Computed values

crystal, space group, system, functional, remark, electron affinity χ [eV]
(010)-oriented CaTiN2 surface, "Pmmn, no. 59", "terminated by CaTiN2 over CaTiN2, from the bulk band edges", DFT-r2SCAN, -, 2.85
Ag2PdF4, I4/mmm, "(301) surface, ending in 2 F (out of AgF2) over Ag (out of AgF2) and Pd, from the bulk band edges", DFT-HSE06, -, 4.72
(11-1)-oriented Cu2HgSiSe3S surface, "Cm, no. 8", "terminated by a half-occupied layer of Hg over S, from the bulk band edges", DFT-r2SCAN, -, 4.53
(110)-oriented MgCrO4 surface, "C2/m, no. 12", "terminated by O over O and Mg, from the bulk band edges", DFT-HSE06, -, 4.29
(110)-oriented vacancy-ordered double perovskite Rb2PtI6 surface, -, "terminated by 2 I over Rb2PtI2, from the bulk band edges", DFT-HSE06, -, 5.33
(001)-oriented Rb2RuO4 surface, "Pnma, no. 62", "terminated by Rb over 2 O, from the bulk band edges", DFT-HSE06, -, 1.83
ZrAuIn, F-43m, "(311) surface, ending in Au over Zr, from the bulk band edges", DFT-HSE06, -, 3.31
(001)-oriented C12H12HoNaO12 surface, "C2221, no. 20", "terminated by O over O and O, from the bulk band edges", r²SCAN+rVV10, 4f levels left out, 4.20